DFT results

Calculations on orthorhombic InSb3S6 (Cmc2_1, #36) with HSE06+D3 yield a theoretical direct gap E_g^dir of 2.02 eV, a theoretical energy gap including spin-orbit interaction of 1.88 eV, a ρ of 4.59 g/cm3 and an energy above the convex hull of competing phases of 117 meV/atom.